crystal, space group, functional, conduction-band effective mass [m₀]
tetragonal CrPaGe2O8, I-4m2, r2SCAN+U, 3.70
monoclinic C4H16I4N2O2Pb, P2_1/c, r2SCAN+rVV10, 0.38
α-sodium azide, -, r2SCAN, 1.10
monoclinic Sn2SF2, C2/m, r2SCAN+rVV10, 0.54